| formula | case | functional | remark | O 1s binding energy shift without final-state effects, relative to the O average in the defect-free film [eV] | initial-state chemical shift of the O 1s XPS binding energy from the same atom's defect-free value [eV] |
|---|---|---|---|---|---|
| amorphous InGaZnO4 of low density (5.53 g/cm³) | O atom (bonded to 1 Ga and 2 Zn; 2.54 Å from the defect) at an O vacancy holding one H (charge -1; as H on metal; the missing O was bonded to 1 Ga and 2 Zn; nearest metals Zn at 1.8 Å, Zn at 2.5 Å, Ga at 2.7 Å, Zn at 3.4 Å and Ga at 3.8 Å) | DFT (r2SCAN) | not checked against measurements; a learned potential made the glass; metals trap two of the electrons, and in HSE06 such forms are almost never as stable as charge +1; without the cell's charged background, about 0.2 eV higher per unit of positive charge; with the core hole its sign may differ | -0.47 | 0.13 |
| amorphous In-Ga-Zn oxide (In:Ga:Zn = 3:1:1) | O atom (bonded to 3 In; 3.22 Å from the defect) at an O vacancy holding one H (charge -1; as H on metal; the missing O was bonded to 2 In and 1 Ga; nearest metals Ga at 1.9 Å, In at 2.2 Å, In at 2.5 Å, In at 3.5 Å and In at 3.7 Å) | DFT (r2SCAN) | not checked against measurements; a learned potential made the glass; it may ionize in a larger cell; metals trap two of the electrons, and in HSE06 such forms are almost never as stable as charge +1; without the cell's charged background, about 0.2 eV higher per unit of positive charge; with the core hole its sign may differ | -0.25 | -0.23 |